Relaxed structures from a DFT study of O on C's site at the 30° Shockley partial in C (Fd-3m)

They can include metastable forms and reference structures, such as a clean host or a free molecule. Learned potentials proposed many of the starting structures, and made any amorphous part.

The defect in the dipole's cell (C575O, charge +1, net moment 1 μB), relaxed in r2SCAN:
576
Lattice="13.4648 -12.3769 0.6472 12.7765 12.3769 -0.4994 0 0 10.0687" pbc="T T T"
C 7.856 5.92 -0.176
C 10.813 3.852 -0.057
C 16.621 4.381 -0.075
C 12.256 5.909 -0.054
C 16.611 5.912 -0.086
C 9.328 6.431 -0.11
C 18.056 6.43 -0.128
C 9.34 7.984 -0.093
C 9.402 1.783 -0.024
C 13.777 1.8 0.013
C 10.849 2.31 -0.017
C 15.213 2.32 -0.01
C 15.182 3.859 -0.043
C 12.267 4.368 -0.044
C 13.71 6.421 -0.049
C 13.718 7.961 -0.035
C 10.816 8.487 -0.043
C 15.169 8.47 -0.044
C 10.854 10.03 0.007
C 15.192 10.009 -0.008
C 12.327 10.545 0.032
C 8.116 -0.292 0.133
C 12.4 -0.262 0.087
C 9.508 0.237 0.076
C 13.834 0.256 0.068
C 8.142 -1.854 0.205
C 18.383 -4.357 0.307
C 6.736 -3.942 0.311
C 6.735 -2.455 0.302
C 5.28 -4.43 0.374
C 19.859 -3.828 0.378
C 19.861 -2.249 0.353
C 3.85 -1.86 0.468
C 21.383 -1.772 0.588
C 3.883 -0.282 0.56
C 2.502 0.25 0.623
C 2.627 1.815 0.742
C 25.873 -0.264 0.765
C 21.589 -0.227 0.803
C 24.45 0.267 0.8
C 4.129 2.317 0.804
C 4.161 3.864 0.864
O 20.246 0.438 1.028
C 21.676 2.382 0.975
C 21.681 3.914 1.002
C 5.644 4.359 0.978
C 7.121 6.447 1.045
C 20.243 1.938 1.057
C 8.607 3.843 1.139
C 18.792 4.403 1.111
C 18.785 5.927 1.108
C 6.025 -0.437 1.201
C 7.182 1.745 1.155
C 8.638 2.295 1.187
C 17.381 2.337 1.204
C 13.004 3.854 1.225
C 17.355 3.875 1.172
C 10.07 4.366 1.179
C 14.45 4.37 1.215
C 10.062 5.914 1.168
C 14.438 5.907 1.205
C 11.526 6.425 1.199
C 15.885 6.421 1.185
C 11.537 7.969 1.217
C 15.889 7.954 1.194
C 13 8.479 1.234
C 14.583 -0.257 1.337
C 18.89 -0.22 1.299
C 11.66 0.251 1.334
C 16.019 0.267 1.31
C 11.594 1.795 1.267
C 15.954 1.809 1.251
C 13.038 2.313 1.259
C 13.033 10.022 1.276
C 14.491 10.537 1.278
C 11.745 -10.542 1.383
C 13.205 -10.028 1.386
C 13.239 -8.485 1.429
C 14.703 -7.974 1.446
C 13.236 -3.859 1.441
C 13.202 -2.318 1.408
C 10.289 -1.815 1.418
C 14.647 -1.8 1.401
C 10.228 -0.272 1.361
C 7.346 0.203 1.351
C 10.351 -7.961 1.467
C 10.353 -6.427 1.479
C 14.714 -6.429 1.465
C 11.802 -5.913 1.459
C 16.18 -5.917 1.497
C 11.789 -4.375 1.451
C 16.171 -4.367 1.486
C 8.887 -3.883 1.495
C 17.639 -3.843 1.526
C 8.861 -2.345 1.464
C 17.604 -2.29 1.478
C 6.008 -1.909 1.55
C 19.087 -1.74 1.514
C 19.118 -6.45 1.62
C 7.457 -5.937 1.559
C 7.451 -4.417 1.555
C 20.595 -4.361 1.687
C 4.557 -3.917 1.657
C 4.572 -2.394 1.671
C 22.076 -3.866 1.798
C 4.736 0.213 1.793
C 22.108 -2.317 1.86
C 23.605 -1.819 1.921
C 1.781 -0.272 1.863
C 0.361 0.258 1.899
C 23.709 -0.255 2.041
C 22.297 0.289 2.092
C 4.864 1.765 2.059
C 22.37 1.852 2.195
C 6.385 2.247 2.303
C 6.384 3.824 2.286
C 19.517 3.908 2.348
C 20.962 4.416 2.29
C 7.856 5.92 2.341
C 19.523 2.386 2.363
C 7.858 4.355 2.357
C 16.625 4.379 2.441
C 16.613 5.912 2.43
C 9.327 6.433 2.407
C 18.058 6.429 2.387
C 9.339 7.987 2.426
C 18.185 0.297 2.549
C 9.394 1.782 2.496
C 13.781 1.799 2.529
C 18.112 1.838 2.462
C 10.846 2.308 2.501
C 15.217 2.319 2.506
C 10.812 3.851 2.46
C 15.184 3.858 2.473
C 12.267 4.367 2.473
C 12.256 5.909 2.463
C 13.711 6.422 2.467
C 13.72 7.962 2.481
C 10.814 8.489 2.475
C 15.174 8.473 2.472
C 10.85 10.032 2.527
C 15.204 10.014 2.506
C 13.91 -10.551 2.63
C 12.407 -0.261 2.601
C 16.757 -0.246 2.588
C 9.469 0.24 2.607
C 13.841 0.256 2.582
C 12.322 10.546 2.55
C 11.04 -10.018 2.669
C 15.385 -10.036 2.654
C 11.066 -8.478 2.707
C 15.423 -8.492 2.705
C 12.519 -7.968 2.698
C 12.528 -6.427 2.713
C 13.983 -5.914 2.718
C 9.618 -4.388 2.741
C 13.972 -4.372 2.71
C 11.058 -3.865 2.71
C 15.428 -3.856 2.723
C 11.027 -2.325 2.678
C 15.393 -2.314 2.684
C 8.119 -1.836 2.727
C 12.463 -1.805 2.655
C 16.845 -1.787 2.692
C 8.025 -0.301 2.661
C 16.899 -7.988 2.755
C 8.184 -6.441 2.793
C 16.912 -6.435 2.774
C 9.628 -5.92 2.751
C 18.383 -5.924 2.841
C 18.382 -4.359 2.826
C 6.717 -3.9 2.832
C 6.701 -2.354 2.823
C 5.278 -4.421 2.891
C 19.856 -3.831 2.896
C 19.862 -2.258 2.886
C 3.885 -1.86 2.981
C 21.382 -1.777 3.111
C 3.988 -0.302 3.064
C 2.549 0.245 3.122
C 25.861 -0.263 3.285
C 21.52 -0.228 3.319
C 24.436 0.268 3.324
C 2.639 1.81 3.252
C 4.134 2.309 3.316
C 4.164 3.861 3.378
C 21.671 2.39 3.502
C 21.684 3.911 3.522
C 5.645 4.357 3.493
C 20.245 0.424 3.613
C 20.249 1.888 3.6
C 18.791 4.401 3.634
C 18.785 5.925 3.625
C 7.12 6.447 3.562
C 7.16 1.738 3.682
C 8.632 2.289 3.706
C 17.38 2.337 3.728
C 8.603 3.841 3.657
C 13.004 3.854 3.741
C 17.354 3.874 3.692
C 10.069 4.364 3.695
C 14.45 4.369 3.731
C 10.061 5.913 3.684
C 14.438 5.907 3.721
C 11.526 6.424 3.715
C 15.884 6.42 3.701
C 11.538 7.968 3.733
C 15.887 7.951 3.712
C 13.001 8.479 3.749
C 11.663 0.251 3.842
C 16.014 0.266 3.834
C 11.596 1.795 3.782
C 15.952 1.809 3.771
C 13.038 2.313 3.774
C 13.035 10.022 3.79
C 14.494 10.537 3.79
C 11.74 -10.542 3.903
C 13.201 -10.027 3.904
C 13.237 -8.485 3.946
C 13.202 -2.318 3.926
C 10.29 -1.816 3.929
C 14.645 -1.8 3.919
C 10.235 -0.271 3.868
C 14.581 -0.257 3.855
C 18.952 -0.216 3.853
C 7.27 0.201 3.935
C 10.351 -7.959 3.986
C 14.701 -7.974 3.963
C 10.354 -6.427 3.997
C 14.713 -6.429 3.982
C 11.801 -5.913 3.977
C 16.177 -5.918 4.014
C 11.789 -4.375 3.968
C 16.169 -4.37 4.004
C 8.888 -3.883 4.006
C 13.236 -3.859 3.959
C 17.634 -3.848 4.045
C 8.863 -2.345 3.975
C 17.606 -2.299 4
C 19.072 -1.753 4.04
C 19.118 -6.451 4.136
C 7.457 -5.939 4.067
C 7.451 -4.418 4.061
C 20.594 -4.362 4.207
C 4.553 -3.921 4.178
C 4.562 -2.401 4.207
C 5.983 -1.906 4.159
C 22.074 -3.864 4.319
C 22.103 -2.312 4.38
C 23.6 -1.815 4.442
C 1.792 -0.272 4.367
C 4.657 0.219 4.376
C 0.37 0.258 4.403
C 5.969 -0.434 4.524
C 23.695 -0.252 4.571
C 22.27 0.297 4.637
C 4.843 1.775 4.587
C 22.362 1.854 4.719
C 6.378 2.259 4.824
C 6.381 3.827 4.804
C 20.959 4.418 4.809
C 19.521 2.379 4.899
C 19.515 3.906 4.876
C 7.857 4.356 4.874
C 7.856 5.919 4.858
C 16.611 5.912 4.946
C 9.328 6.431 4.923
C 18.056 6.429 4.903
C 9.341 7.983 4.941
C 9.402 1.783 5.01
C 13.777 1.8 5.045
C 18.11 1.834 4.986
C 10.849 2.31 5.017
C 15.213 2.32 5.023
C 10.813 3.852 4.977
C 15.182 3.859 4.989
C 12.267 4.367 4.989
C 16.621 4.381 4.958
C 12.256 5.909 4.98
C 13.711 6.421 4.984
C 13.719 7.961 4.998
C 10.816 8.487 4.991
C 15.169 8.47 4.989
C 10.855 10.03 5.04
C 15.192 10.009 5.025
C 13.915 -10.551 5.142
C 12.4 -0.262 5.118
C 16.754 -0.245 5.109
C 9.509 0.237 5.11
C 13.835 0.256 5.099
C 18.177 0.29 5.074
C 12.329 10.545 5.065
C 11.037 -10.018 5.19
C 15.388 -10.037 5.168
C 11.066 -8.478 5.225
C 15.424 -8.493 5.22
C 12.519 -7.967 5.215
C 12.528 -6.427 5.231
C 13.983 -5.915 5.235
C 13.972 -4.373 5.227
C 11.056 -3.864 5.227
C 15.426 -3.857 5.24
C 11.024 -2.324 5.195
C 15.391 -2.315 5.201
C 8.142 -1.854 5.239
C 12.46 -1.805 5.172
C 16.839 -1.789 5.209
C 8.116 -0.292 5.167
C 16.899 -7.99 5.271
C 8.182 -6.435 5.311
C 16.911 -6.437 5.291
C 9.627 -5.918 5.268
C 9.616 -4.385 5.258
C 18.38 -4.362 5.344
C 6.736 -3.942 5.344
C 6.735 -2.455 5.336
C 18.382 -5.926 5.358
C 5.28 -4.43 5.405
C 19.854 -3.832 5.416
C 19.852 -2.258 5.402
C 3.85 -1.86 5.501
C 21.375 -1.77 5.638
C 3.883 -0.282 5.593
C 2.502 0.25 5.656
C 25.879 -0.264 5.795
C 24.462 0.267 5.831
C 2.628 1.815 5.775
C 4.129 2.317 5.838
C 21.508 -0.217 5.903
C 4.161 3.863 5.898
C 21.668 2.391 6.027
C 21.683 3.914 6.041
C 5.644 4.358 6.012
C 18.784 4.42 6.148
C 18.781 5.936 6.142
C 7.121 6.445 6.079
C 6.025 -0.437 6.235
C 7.182 1.745 6.189
C 20.228 1.912 6.153
C 8.639 2.295 6.221
C 17.37 2.344 6.242
C 8.607 3.843 6.173
C 17.349 3.881 6.207
C 10.07 4.365 6.213
C 14.449 4.37 6.248
C 10.062 5.913 6.201
C 14.438 5.908 6.238
C 11.526 6.424 6.233
C 15.885 6.422 6.218
C 15.889 7.954 6.227
C 16 0.267 6.347
C 11.594 1.795 6.301
C 15.945 1.812 6.287
C 13.037 2.313 6.293
C 13.003 3.854 6.258
C 11.538 7.968 6.25
C 13.001 8.479 6.267
C 13.036 10.022 6.309
C 14.492 10.536 6.312
C 11.751 -10.542 6.417
C 13.207 -10.027 6.419
C 13.2 -2.318 6.443
C 14.642 -1.8 6.435
C 10.228 -0.272 6.394
C 14.574 -0.257 6.371
C 18.886 -0.209 6.361
C 7.346 0.203 6.385
C 11.66 0.252 6.368
C 13.24 -8.484 6.463
C 10.351 -7.958 6.503
C 14.702 -7.974 6.48
C 10.354 -6.426 6.513
C 14.713 -6.43 6.499
C 11.802 -5.912 6.494
C 16.177 -5.919 6.531
C 11.789 -4.375 6.485
C 16.168 -4.372 6.521
C 8.887 -3.881 6.529
C 13.235 -3.859 6.476
C 8.862 -2.344 6.498
C 17.598 -2.302 6.516
C 10.289 -1.815 6.452
C 20.211 0.435 6.492
C 7.456 -5.934 6.593
C 7.451 -4.415 6.589
C 17.631 -3.85 6.562
C 6.008 -1.909 6.583
C 19.054 -1.752 6.55
C 19.118 -6.452 6.654
C 20.596 -4.366 6.721
C 4.557 -3.917 6.69
C 4.572 -2.393 6.705
C 22.079 -3.87 6.832
C 4.736 0.213 6.827
C 22.112 -2.323 6.889
C 1.784 -0.272 6.896
C 0.367 0.258 6.932
C 23.614 -1.821 6.952
C 23.741 -0.256 7.069
C 22.359 0.277 7.13
C 4.864 1.765 7.093
C 22.392 1.856 7.226
C 6.385 2.247 7.338
C 6.385 3.824 7.321
C 20.959 4.427 7.324
C 19.503 2.455 7.396
C 19.502 3.942 7.388
C 7.858 4.355 7.391
C 7.857 5.919 7.375
C 9.328 6.431 7.442
C 18.055 6.435 7.423
C 9.394 1.782 7.531
C 18.095 1.85 7.497
C 10.846 2.308 7.536
C 15.212 2.321 7.541
C 10.812 3.851 7.495
C 15.181 3.861 7.508
C 12.267 4.367 7.507
C 16.62 4.383 7.476
C 12.256 5.909 7.497
C 16.611 5.915 7.465
C 13.711 6.422 7.501
C 9.341 7.984 7.459
C 13.721 7.962 7.516
C 10.816 8.486 7.509
C 15.174 8.473 7.506
C 15.205 10.014 7.541
C 12.405 -0.261 7.637
C 16.727 -0.243 7.628
C 9.469 0.24 7.641
C 13.836 0.257 7.618
C 18.119 0.288 7.573
C 13.777 1.8 7.564
C 10.856 10.029 7.557
C 12.327 10.545 7.584
C 13.914 -10.551 7.663
C 11.05 -10.014 7.702
C 15.386 -10.036 7.689
C 11.072 -8.474 7.74
C 15.424 -8.492 7.739
C 12.522 -7.965 7.732
C 12.529 -6.426 7.748
C 13.971 -4.373 7.744
C 11.058 -3.864 7.744
C 11.026 -2.325 7.712
C 15.388 -2.316 7.719
C 12.462 -1.805 7.69
C 16.834 -1.789 7.726
C 8.025 -0.301 7.695
C 16.899 -7.989 7.789
C 8.184 -6.434 7.827
C 16.911 -6.436 7.809
C 9.629 -5.916 7.785
C 13.983 -5.914 7.752
C 9.618 -4.386 7.776
C 15.425 -3.858 7.757
C 8.119 -1.835 7.761
C 18.383 -5.925 7.876
C 5.276 -4.418 7.926
C 18.382 -4.362 7.86
C 6.716 -3.898 7.866
C 19.858 -3.834 7.928
C 6.701 -2.353 7.857
C 19.861 -2.265 7.908
C 3.885 -1.86 8.016
C 21.398 -1.782 8.137
C 3.988 -0.302 8.099
C 2.549 0.245 8.157
C 20.27 0.431 8.208
C 25.872 -0.264 8.321
C 21.585 -0.227 8.341
C 2.639 1.81 8.287
C 24.457 0.267 8.353
C 4.134 2.309 8.351
C 4.164 3.861 8.412
C 21.681 2.399 8.517
C 5.645 4.357 8.528
C 20.259 1.906 8.566
C 21.689 3.918 8.55
C 7.121 6.446 8.597
C 7.16 1.738 8.716
C 8.632 2.289 8.741
C 8.603 3.84 8.691
C 17.349 3.88 8.727
C 10.069 4.364 8.73
C 18.785 4.419 8.667
C 10.061 5.912 8.719
C 18.781 5.936 8.664
C 15.884 6.421 8.737
C 15.887 7.952 8.747
C 18.967 -0.207 8.798
C 11.595 1.795 8.817
C 15.946 1.812 8.806
C 13.037 2.313 8.81
C 17.372 2.343 8.758
C 13.003 3.854 8.776
C 14.449 4.37 8.766
C 14.437 5.907 8.756
C 11.526 6.424 8.75
C 11.538 7.968 8.767
C 13.002 8.479 8.784
C 13.036 10.022 8.825
C 14.495 10.537 8.826
C 11.75 -10.541 8.935
C 13.207 -10.026 8.938
C 10.235 -0.27 8.903
C 14.574 -0.257 8.894
C 11.663 0.252 8.878
C 16.001 0.267 8.868
C 13.24 -8.483 8.98
C 10.354 -7.955 9.018
C 14.703 -7.973 8.998
C 10.356 -6.424 9.03
C 14.714 -6.429 9.017
C 11.803 -5.911 9.011
C 16.178 -5.917 9.048
C 11.789 -4.374 9.003
C 16.17 -4.369 9.038
C 8.888 -3.882 9.041
C 13.235 -3.859 8.993
C 8.863 -2.345 9.01
C 13.201 -2.318 8.961
C 17.607 -2.295 9.028
C 10.29 -1.815 8.964
C 14.643 -1.8 8.954
C 19.078 -1.742 9.049
C 7.27 0.201 8.97
C 7.456 -5.934 9.102
C 7.451 -4.416 9.096
C 17.636 -3.845 9.077
C 19.119 -6.451 9.171
C 20.596 -4.363 9.238
C 4.552 -3.92 9.214
C 4.562 -2.4 9.242
C 5.983 -1.906 9.194
C 22.077 -3.868 9.351
C 22.112 -2.317 9.403
C 1.792 -0.273 9.404
C 4.657 0.219 9.411
C 0.372 0.258 9.44
C 23.608 -1.819 9.471
C 5.969 -0.434 9.559
C 23.71 -0.255 9.595
C 22.284 0.294 9.632
C 4.843 1.775 9.622
C 22.368 1.856 9.735
C 6.381 3.827 9.839
C 20.962 4.42 9.837
C 6.378 2.259 9.858
C 19.532 2.372 9.887
C 19.52 3.908 9.894
C 7.857 4.356 9.909
C 18.116 1.836 10.007
C 16.763 -0.245 10.13
C 18.202 0.297 10.068
C 13.916 -10.551 10.178
C 11.042 -10.018 10.219
C 15.388 -10.037 10.204
C 12.521 -7.967 10.249
C 11.024 -2.324 10.23
C 15.393 -2.313 10.234
C 12.46 -1.805 10.207
C 16.845 -1.786 10.238
C 11.068 -8.477 10.257
C 15.425 -8.493 10.255
C 16.9 -7.989 10.306
C 8.182 -6.433 10.344
C 12.528 -6.426 10.265
C 16.913 -6.435 10.325
C 9.628 -5.917 10.302
C 13.984 -5.914 10.27
C 9.616 -4.385 10.293
C 13.973 -4.372 10.261
C 11.056 -3.864 10.261
C 15.428 -3.856 10.274
C 18.384 -5.924 10.392
